| Crystal | System | Method | Result |
|---|---|---|---|
| wurtzite ZnO with Mg on 25% of the cation sites, with the dopants confined to every second basal plane | stress-free, Zn36Mg12O48 cell | r2SCAN+rVV10 | effective number of nearest neighbors of Zn 4.0; average bond length of Zn 1.970 Å; effective number of nearest neighbors of Mg 4.0; average bond length of Mg 1.960 Å; effective number of nearest neighbors of O 4.0; average bond length of O 1.967 Å |
| Li-Ga co-doped wurtzite ZnO with 8.33% Li and 8.33% Ga on the cation sites | zero external stress, random alloy modelled by one Zn40Li4Ga4O48 SQS | r2SCAN+rVV10 | effective number of nearest neighbors of Zn 3.9; average bond length of Zn 1.961 Å; effective number of nearest neighbors of Li 4.0; average bond length of Li 1.955 Å; effective number of nearest neighbors of Ga 4.0; average bond length of Ga 1.865 Å |